The silicon-calcium pair (Si_Al–Ca_La) in rhombohedral perovskite lanthanum aluminate (charge 0, atom: O with 1 Si at 1.80 Å, 1 Al at 1.98 Å, 3 La at 2.52 to 2.84 Å and 1 Ca at 2.72 Å, 1.8 Å from the defect) was studied in PBEsol ΔSCF on r2SCAN geometries (remark: such values missed their lab check), where its ΔBE(O 1s) vs. defect-free bulk equals 0.32 eV.
Within HSE06 ΔSCF on r2SCAN+rVV10 geometries, an O atom (bonded to C, and to Si of the surface; accepting an H bond from O) of intact adsorbed butanal on non-crystalline Si2N2O with 1.7 NH2, 3.4 OH and 3.4 NH terminations per nm² (at a coverage of 0.85/nm²) (remark: not checked against measurements; one small patch, and a learned potential made the glass; the surface is metastable, as it has a lower form) is found to have a core-level O 1s binding-energy shift (relative to O bonded to C in gaseous butanal) of -1.27 eV.